According to collision-limit rate theory on ωB97M-V//ωB97X-D3(BJ), the protolytic elimination of HCl from HfH3Cl + H2 to form HfH4 in the gas phase (remark: this method missed its lab check on rates; no saddle was found, and the real rate may be far lower) has a log10 of an upper bound on the reaction probability per collision (100 °C, high-pressure limit) of -29.5, a log10 of an upper bound on the reaction probability per collision (200 °C, high-pressure limit) of -23.4, a log10 of an upper bound on the reaction probability per collision (300 °C, high-pressure limit) of -19.4 and a log10 of an upper bound on the reaction probability per collision (400 °C, high-pressure limit) of -16.5.
According to collision-limit rate theory on ωB97M-V//ωB97X-D3(BJ), the exchange reaction Sc(CH3)2Br(g) + Al(CH3)3(g) → Sc(CH3)3(g) + Al(CH3)2Br(g) (remark: not checked against measurements; no saddle was found, and the real rate may be far lower; the pair may be trapped as a complex) has a log10 of an upper bound on the reaction probability per collision (100 °C, high-pressure limit) of -8.8, a log10 of an upper bound on the reaction probability per collision (200 °C, high-pressure limit) of -6.8, a log10 of an upper bound on the reaction probability per collision (300 °C, high-pressure limit) of -5.4 and a log10 of an upper bound on the reaction probability per collision (400 °C, high-pressure limit) of -4.5.
According to collision-limit rate theory on ωB97M-V//ωB97X-D3(BJ), the gas-phase protolysis HfF4 + CH3CH2OH → Hf(CH3CH2O)F3 + HF (remark: this method missed its lab check on rates; no saddle was found, and the real rate may be far lower) has a log10 of an upper bound on the reaction probability per collision (100 °C, high-pressure limit) of -3.8, a log10 of an upper bound on the reaction probability per collision (200 °C, high-pressure limit) of -3.0, a log10 of an upper bound on the reaction probability per collision (300 °C, high-pressure limit) of -2.6 and a log10 of an upper bound on the reaction probability per collision (400 °C, high-pressure limit) of -2.2.